Crystal; System; Functional; Remark; Bader charge of the reacting Si atom at the transition state [e]; Bader charge of the reacting Mo atom at the transition state [e]
amorphous SiO₂ dried to 1.4 free OH per nm², with strained Si atoms exposed; "reaction MoO2Cl2 → MoO2Cl2* (in which the surface's O-Si bond parts) at a full inhibitor layer of butanethiol (bound by BuSH → C4H9S* + H*; 0.7 per nm²), 1.45 nm² cell"; r2SCAN+rVV10; "an unconfirmed saddle; one patch of a glass that a learned potential made; the slab has a lower form"; 3.34; 2.53